Crystal & Symmetry & Case & Method & Remark & Result \\
\hline
ZnGeN$_2$ & P3m1 & under biaxial strain of +2.25% in the (0001) plane & LAK & - & strain energy per atom 13.35 meV atom⁻¹; average in-plane normal stress (+ tensile, − compressive) 7.580 GPa \\
Ga$_5$AlN$_4$P$_2$ & Cm & +2% biaxial strain parallel to (001), zero out-of-plane strain & MS2 & - & strain energy per atom 10.10 meV atom⁻¹; average in-plane normal stress (+ tensile, − compressive) 5.690 GPa \\
Pt8Ge3Si5 & Pm & +3% shear strain between [010] and [100] & PET-MAD-S 1.6 (machine-learned potential) & - & strain energy per atom 0.980 meV atom⁻¹; stress in shear 1.181 GPa \\
cubic BAs & F$\bar{4}$3m & -2.4% biaxial strain parallel to (001), zero out-of-plane strain & GFN1-xTB (tight binding) & - & strain energy per atom 19.16 meV atom⁻¹; average in-plane normal stress (+ tensile, − compressive) -10.38 GPa \\
Ga$_3$PAs$_2$ & Imm2 & -2.25% strain applied along the [001] axis & r2SCAN & - & strain energy per atom 3.184 meV atom⁻¹; σ (uniaxial, tension positive) -2.028 GPa \\
Ti$_2$CrCN$_2$ & P$\bar{3}$m1 & under biaxial strain of -1.5% in the (11$\bar{2}$0) plane & PET-OMat-S (machine-learned potential) & - & strain energy per atom 7.047 meV atom⁻¹; average in-plane normal stress (+ tensile, − compressive) -8.095 GPa \\
B-Ta2O5 & C2/c & +2.25% biaxial strain in the (010) plane, other dimensions held & PET-MAD-S 1.6 (machine-learned potential) & - & strain energy per atom 12.00 meV atom⁻¹; average in-plane normal stress (+ tensile, − compressive) 6.952 GPa \\
1T-HfSe2 & P-3m1 & +3% biaxial strain in the (0001) plane & PET-OMat-S+D3(BJ) (machine-learned potential) & - & strain energy per atom 18.41 meV atom⁻¹; average in-plane normal stress (+ tensile, − compressive) 3.833 GPa \\
W$_5$Ge$_3$ & P6$_3$/mcm & under biaxial strain of -0.5% in the (10$\bar{1}$0) plane & SevenNet-0 (machine-learned potential) & - & strain energy per atom -0.961 meV atom⁻¹; average in-plane normal stress (+ tensile, − compressive) -0.692 GPa \\
CsP$_4$F$_{13}$ & I$\bar{4}$ & -0.75% strain applied along the [001] axis & SevenNet-l3i5 (machine-learned potential) & - & strain energy per atom 0.039 meV atom⁻¹; σ (uniaxial, tension positive) -0.106 GPa \\
Zn$_2$SSe & Pmn2$_1$ & under biaxial strain of +1.6% in the (010) plane & r2SCAN & - & strain energy per atom 4.288 meV atom⁻¹; average in-plane normal stress (+ tensile, − compressive) 2.005 GPa \\
VW & Cmmm & under biaxial strain of +2% in the (001) plane & r2SCAN & doubtful: it includes the strain energy of another functional's geometry & strain energy per atom 2.636 meV atom⁻¹ \\
ordered In$_{0.5}$Ga$_{0.5}$AlO$_3$ & R3 & under biaxial strain of -1.6% in the (0001) plane & PBE & - & strain energy per atom 7.772 meV atom⁻¹; average in-plane normal stress (+ tensile, − compressive) -7.496 GPa \\
NiCu$_3$ & R$\bar{3}$m & under biaxial strain of +1% in the (0001) plane & CHGNet 0.3.0 (machine-learned potential) & - & strain energy per atom 1.945 meV atom⁻¹; average in-plane normal stress (+ tensile, − compressive) 2.590 GPa \\
LiCaAlP$_2$ & Pmmm & -2.25% biaxial strain parallel to (001), zero out-of-plane strain & LDA & doubtful & strain energy per atom 8.913 meV atom⁻¹ \\
SnSi$_2$Ge$_3$ & I$\bar{4}$m2 & +3% biaxial strain parallel to (001), zero out-of-plane strain & LDA & - & strain energy per atom 20.55 meV atom⁻¹; average in-plane normal stress (+ tensile, − compressive) 4.534 GPa \\
cubic perovskite LaAlO$_3$ & - & under biaxial strain of -2% in the (001) plane & PBE & - & strain energy per atom 10.95 meV atom⁻¹; average in-plane normal stress (+ tensile, − compressive) -8.036 GPa \\
TaNb$_3$Co$_8$ & P$\bar{4}$m2 & under biaxial strain of -3% in the (001) plane & MACE-MPA-0 (machine-learned potential) & - & strain energy per atom 22.03 meV atom⁻¹; average in-plane normal stress (+ tensile, − compressive) -9.599 GPa \\
VAl5 & R-3c & -1% biaxial strain in the (0001) plane & PET-MAD-S 1.6 (machine-learned potential) & - & strain energy per atom 2.105 meV atom⁻¹; average in-plane normal stress (+ tensile, − compressive) -2.371 GPa \\
YSc$_4$N$_5$ & Immm & under biaxial strain of -3% in the (100) plane & LAK & - & strain energy per atom 35.03 meV atom⁻¹; average in-plane normal stress (+ tensile, − compressive) -15.48 GPa \\
FeCo$_3$ & Cmmm & +0.75% strain applied along the [001] axis & EAM (force field) & - & strain energy per atom 0.140 meV atom⁻¹; σ (uniaxial, tension positive) 0.837 GPa \\
GeSi$_3$C$_3$Sn & Cm & +2.25% biaxial strain parallel to (001), zero out-of-plane strain & PET-OMAD-S (machine-learned potential) & - & strain energy per atom 13.94 meV atom⁻¹; average in-plane normal stress (+ tensile, − compressive) 6.777 GPa \\
ScGa$_2$AlO$_6$ & Cm & +1.5% biaxial strain parallel to (100), zero out-of-plane strain & MACE-MPA-0 (machine-learned potential) & - & strain energy per atom 4.334 meV atom⁻¹; average in-plane normal stress (+ tensile, − compressive) 3.729 GPa \\
Hg$_3$S$_2$Te & C2 & under biaxial strain of +3.6% in the (100) plane & PET-OMat-S+D3(BJ) (machine-learned potential) & - & strain energy per atom 8.343 meV atom⁻¹; average in-plane normal stress (+ tensile, − compressive) 1.306 GPa \\